DFT results

Compound  Space group  Case  Method  Remark  ¹¹⁵In isotropic hyperfine constant [MHz]  b(¹¹⁵In) (A∥ = a + 2b) [MHz]
bixbyite In2O3  Ia-3  interstitial N, charge +2, spin 1/2, about C1 symmetry, nucleus: In with 5 O at 2.08 to 2.20 Å, 3.49 Å from the atom with the most spin  PBEsol on HSE06 geometries  the isotropic part lacks core polarization  27.1  2.09
zinc-blende InP  F-43m  O on P's site next to S on P's site, charge +1, spin 1/2, about Cs symmetry, nucleus: In with 4 P at 2.55 to 2.58 Å, 4.39 Å from the atom with the most spin, mean of 2 alike  r2SCAN on HSE06 geometries  this charge is never the stable one; the isotropic part lacks core polarization; in a test radical the isotropic part was over 25% off the all-electron value  107  4.44